Calculated properties

At the r2SCAN+U level, a (01-15)-oriented surface of CoBa2B6O12 [R-3] (O termination above O and O, from the bulk band edges) shows a conduction band minimum below the vacuum level of 1.83 eV.
At the r2SCAN level, a (114)-oriented surface of Ga3CuP2Se2 [P-4m2] (Ga3CuP2Se2 termination above Ga3CuP2Se2, from the bulk band edges) shows a conduction band minimum below the vacuum level of 4.04 eV.
At the HSE06 level, the (0001) surface of 4H-Ge [P63/mmc] (ending in Ge over Ge, pattern: 1 of 2 that end so, from the bulk band edges) shows a conduction band minimum below the vacuum level of 4.18 eV. Experiment gives Ge (cubic, Fd-3m) an electron affinity of 4.13 eV.
At the r2SCAN level, the (211) surface of BiCu2O4 [I41/a] (ending in O over BiO, from the bulk band edges) shows a conduction band minimum below the vacuum level of 5.19 eV.
At the r2SCAN+rVV10 level, the (10-1) surface of C8H11NO7 [P-1] (ending in H2O over H2C2O, from the bulk band edges) shows a conduction band minimum below the vacuum level of 3.50 eV.
According to HSE06, a (100)-oriented surface of ordered GaAs0.25P0.75 [P-43m] (half a plane of Ga termination above 2 P, from the bulk band edges) has a conduction band minimum below the vacuum level of 3.27 eV.
At the HSE06 level, the (10-1) surface of CaNiH3BP2O10 [C2/c] (ending in O (out of 3 O) over PO, H, 2 O (out of 3 O) and O, from the bulk band edges) shows a conduction band minimum below the vacuum level of 4.05 eV.
According to r2SCAN+rVV10, a (0001)-oriented surface of InSiTe [R-3m] (Te termination above In, from the bulk band edges) has a conduction band minimum below the vacuum level of 4.25 eV.
At the r2SCAN level, a (02-3)-oriented surface of Ge7Si25 [P1] (Ge2Si14 termination above Ge5Si11, from the bulk band edges) shows a conduction band minimum below the vacuum level of 4.27 eV.
At the HSE06 level, a (010)-oriented surface of MgBaH4 [Cmcm] (2 H termination above Ba, from the bulk band edges) shows a conduction band minimum below the vacuum level of 2.01 eV.
According to r2SCAN, the (112) surface of CuAlS2 [P-4m2] (ending in CuAlS2 over CuAlS2, from the bulk band edges) has a conduction band minimum below the vacuum level of 3.52 eV.
According to r2SCAN+rVV10, the (100) surface of Cs3LaBr6 [C2/c] (ending in 0.5 Cs (out of 2 Cs) over 3 Br, Cs, La, Cs, 3 Br, 2 Cs and 2 Br, from the bulk band edges) has a conduction band minimum below the vacuum level of 0.84 eV.
At the r2SCAN+rVV10 level, a (110)-oriented surface of SnMgCu2Te4 [I-4] (half a plane of Te termination above CuMg, from the bulk band edges) shows a conduction band minimum below the vacuum level of 5.06 eV.
At the r2SCAN+U level, a (010)-oriented surface of BiCoO5As [P-1] (half a plane of O termination above Co, from the bulk band edges) shows a conduction band minimum below the vacuum level of 3.46 eV.
At the HSE06 level, the (10-13) surface of CdI2-type VI2 [P-3m1] (ending in I over I, V and I, from the bulk band edges) shows a conduction band minimum below the vacuum level of 2.99 eV.
According to r2SCAN+U, a (01-1)-oriented surface of SrCaCoP2O8 [P-1] (2 O termination above O, from the bulk band edges) has a conduction band minimum below the vacuum level of 2.77 eV.
At the r2SCAN+U level, a (101)-oriented surface of PtCoAgO4 [Imma] (half a plane of Co termination above Ag, from the bulk band edges) shows a conduction band minimum below the vacuum level of 3.31 eV.
According to HSE06, a (100)-oriented surface of Sc2MgO4 [Fd-3m] (half a plane of Mg termination above Sc2O4, from the bulk band edges) has a conduction band minimum below the vacuum level of 1.12 eV.
At the HSE06 level, a (111)-oriented surface of ZnCu2GeSe2S2 [Fmm2] (half a plane of Zn termination above Se, from the bulk band edges) shows a conduction band minimum below the vacuum level of 4.07 eV.
According to r2SCAN+rVV10, the (11-1) surface of AgInTeSe [Cc] (ending in Se over In, from the bulk band edges) has a conduction band minimum below the vacuum level of 5.00 eV.
According to r2SCAN+rVV10, a (100)-oriented surface of PdSiS3 [C2/m] (S termination above S and Pd, from the bulk band edges) has a conduction band minimum below the vacuum level of 4.78 eV.
According to HSE06, a (110)-oriented surface of LiNO3·3H2O [Cmcm] (half a plane of Li termination above 2 O, from the bulk band edges) has a conduction band minimum below the vacuum level of 3.03 eV.
According to r2SCAN, a (120)-oriented surface of wurtzite-stannite CdCu2SiSe4 (CuSe termination above CdSe and Se, from the bulk band edges) has a conduction band minimum below the vacuum level of 4.06 eV.
At the r2SCAN+rVV10 level, a (001)-oriented surface of La2BaS4 [Pnma] (S termination above S and Ba, from the bulk band edges) shows a conduction band minimum below the vacuum level of 3.87 eV.